Simulation summary

LDA gives Ti4P5 (I4/m, no. 87) a density of states within about 0.4 eV of the Fermi level of 0.462 states/eV per atom.